DFT results

compound	space group	system	theory	result
In3B2As5	Imm2	-	r²SCAN	highest Γ-point phonon frequency of the simulation cell 586.9 cm^-1
LaAlSeS	Pm	-	HSE	highest Γ-point phonon frequency of the simulation cell 346.2 cm^-1; ΔH_mix relative to LaAlSe2 (Pm) and LaAlS2 (Pm) 31.51 meV atom⁻¹
AlTe	C2/m	-	rVV10	highest Γ-point phonon frequency of the simulation cell 419.7 cm^-1
SnPbCdO2Cl2	Cm	-	BEEF-vdW	highest Γ-point phonon frequency of the simulation cell 434.2 cm^-1
MgCdTeS	Pm	-	r²SCAN	highest Γ-point phonon frequency of the simulation cell 334.4 cm^-1; ΔH_mix relative to MgCdTe2 (Pm) and MgCdS2 (Pm) 17.30 meV atom⁻¹
CsBrCl	C2/m	-	r²SCAN	highest Γ-point phonon frequency of the simulation cell 237.8 cm^-1
NaSr2AcTe2Se2	P2/m	-	HSE	highest Γ-point phonon frequency of the simulation cell 173.2 cm^-1; ΔH_mix relative to NaSr2AcTe4 (P2/m) and NaSr2AcSe4 (P2/m) 9.440 meV atom⁻¹
Rb2MnI4	I4/mmm	-0.75% biaxial strain in the (001) plane	HSE	highest Γ-point phonon frequency of the simulation cell 152.4 cm^-1; largest on-site spin moment 4.662 Bohr magnetons; E(ε) − E(0) 0.375 meV atom⁻¹; mean in-plane normal stress in the tension-positive convention -0.183 GPa
SiSO	I2_12_12_1	-	r²SCAN	highest Γ-point phonon frequency of the simulation cell 983.6 cm^-1
ytterbium silver platinum antimonide Yb4AgPt3Sb4	P-43m	-	r²SCAN	highest Γ-point phonon frequency of the simulation cell 152.1 cm^-1; ΔH_mix relative to YbPtSb (F-43m) and YbAgSb (F-43m) -6.314 meV atom⁻¹
KAgNaIrH6	F-43m	-	PET-MAD-S 1.6 (machine-learned potential)	highest Γ-point phonon frequency of the simulation cell 2144 cm^-1
intermetallic Sc2ZrPd2Pt	Immm	-	PET-OMat-S (machine-learned potential)	highest Γ-point phonon frequency of the simulation cell 217.7 cm^-1
CsLiCuAgBr4	C2	-	HSE	highest Γ-point phonon frequency of the simulation cell 302.4 cm^-1; ΔH_mix relative to CsLiCu2Br4 (I222) and CsLiAg2Br4 (I222) 0.922 meV atom⁻¹
Cs2AcLaSe4	P2/m	-	r²SCAN	highest Γ-point phonon frequency of the simulation cell 151.0 cm^-1
BaSr5O2S4	Cm	-	HSE	highest Γ-point phonon frequency of the simulation cell 337.3 cm^-1; ΔH_mix relative to Ba3OS2 (P-3m1) and Sr3OS2 (P-3m1) 2.600 meV atom⁻¹
CsAgZnSe2	I-4m2	-	AM05	highest Γ-point phonon frequency of the simulation cell 193.3 cm^-1
ordered Ba0.5Ca0.5Se	R-3m	-	GGA-PBEsol	highest Γ-point phonon frequency of the simulation cell 206.7 cm^-1
Sr4ZnCdP2As2	Pm	-	HSE	highest Γ-point phonon frequency of the simulation cell 339.1 cm^-1
orthorhombic perovskite strontium plumbate	-	-	GGA-PBEsol	highest Γ-point phonon frequency of the simulation cell 572.4 cm^-1
intermetallic BaCdAu2Zn	F222	-	GGA-PBEsol	highest Γ-point phonon frequency of the simulation cell 147.4 cm^-1
CsRb5OTe2	Cm	-	r2SCAN+D3(BJ)-ATM	highest Γ-point phonon frequency of the simulation cell 264.2 cm^-1; ΔH_mix relative to Cs6OTe2 (P-3m1) and Rb6OTe2 (P-3m1) 3.935 meV atom⁻¹
intermetallic CuAl	Pmma	same cell size and shape as AgAl	PET-OMAD-S (machine-learned potential)	highest Γ-point phonon frequency of the simulation cell 193.6 cm^-1
copper silver gallium bromide CuAgGa2Br8	C2	-	r2SCAN+D4	highest Γ-point phonon frequency of the simulation cell 276.9 cm^-1; ΔH_mix relative to CuGaBr4 (I-4) and AgGaBr4 (I-4) 2.873 meV atom⁻¹
W2SeSO8	Cm	-	r²SCAN	highest Γ-point phonon frequency of the simulation cell 1005 cm^-1
GeSi3	P2/m	-	DFT-LDA	highest Γ-point phonon frequency of the simulation cell 505.2 cm^-1
ZnCd3SeS2Te	Cm	-	HSE	highest Γ-point phonon frequency of the simulation cell 267.5 cm^-1; ΔH_mix relative to Zn4SeS2Te (Cm) and Cd4SeS2Te (Cm) 25.41 meV atom⁻¹
Cs2Cu2TeSe	Pm	-	GGA-PBEsol	highest Γ-point phonon frequency of the simulation cell 319.0 cm^-1; ΔH_mix relative to CsCuSe (Cmcm) and CsCuTe (Cmcm) 4.153 meV atom⁻¹
potassium silver gold hydride K2AgAuH6	I4/mmm	-	HSE	highest Γ-point phonon frequency of the simulation cell 1983 cm^-1; ΔH_mix relative to KAuH3 (I4/mmm) and KAgH3 (I4/mmm) -39.92 meV atom⁻¹
InGa3Bi4S4	P1	-	rVV10	highest Γ-point phonon frequency of the simulation cell 273.7 cm^-1; ΔH_mix relative to InBiS (C2/m) and GaBiS (C2/m) 1.322 meV atom⁻¹
YLuV2Se8	I-4	-	HSE	highest Γ-point phonon frequency of the simulation cell 359.6 cm^-1
silver thallium telluride AgTlTe2	C2/m	-	PET-MAD-S 1.6 (machine-learned potential)	highest Γ-point phonon frequency of the simulation cell 121.7 cm^-1
In5Sb3Te3	Pmm2	-	PET-OMat-S (machine-learned potential)	highest Γ-point phonon frequency of the simulation cell 174.7 cm^-1